First-principles data

Compound  Symmetry  Method  Energy of mixing from Ge3Si3N8 and Sn3Si3N8 in the Cc structure [meV/atom]
Sn2GeSi3N8  Cc  revPBE0  -25.67